DFT results

## TiHf₃C₄ (space group Pm3̄m)
r2SCAN results
ω_log (r2SCAN): 35.9 meV
λ⟨ω²⟩ (r2SCAN): 491 meV²

## MoNbTi₂ (space group Imm2)
r2SCAN results
ω_log (r2SCAN): 17.9 meV
r2SCAN London penetration depth λL in the clean limit: 57 nm
clean-limit coherence length (r2SCAN): 17 nm
superconducting gap variation over the Fermi surface (r2SCAN): 32 %
λ⟨ω²⟩ (r2SCAN): 399 meV²

## Ti₄GeN₃ (space group P6₃/mmc)
r2SCAN results
ω_log (r2SCAN): 31.9 meV
r2SCAN London penetration depth λL in the clean limit: 57 nm
clean-limit coherence length (r2SCAN): 105 nm
superconducting gap variation over the Fermi surface (r2SCAN): 49 %
λ⟨ω²⟩ (r2SCAN): 917 meV²

## CrMoB₄ (space group R3m)
r2SCAN results
ω_log (r2SCAN): 38.4 meV
r2SCAN London penetration depth λL in the clean limit: 44 nm
clean-limit coherence length (r2SCAN): 4126 nm
λ⟨ω²⟩ (r2SCAN): 774 meV²

## β-divanadium nitride
r2SCAN results
ω_log (r2SCAN): 27.4 meV
r2SCAN London penetration depth λL in the clean limit: 67 nm
clean-limit coherence length (r2SCAN): 252 nm
superconducting gap variation over the Fermi surface (r2SCAN): 72 %
λ⟨ω²⟩ (r2SCAN): 500 meV²

## MoMn₂Si (space group Fm3̄m)
r2SCAN results
ω_log (r2SCAN): 28.5 meV
λ⟨ω²⟩ (r2SCAN): 206 meV²

## kotulskite (palladium monotelluride)
r2SCAN results
ω_log (r2SCAN): 9.4 meV
r2SCAN London penetration depth λL in the clean limit: 46 nm
clean-limit coherence length (r2SCAN): 112 nm
superconducting gap variation over the Fermi surface (r2SCAN): 37 %
λ⟨ω²⟩ (r2SCAN): 97 meV²